DFT results

| Formula | Symmetry | Functional | Volume [Å³ per atom] |
|---|---|---|---|
| In2Ga2TeSe3 | #42 | PET-OMAD-S (machine-learned potential) | 25.7 |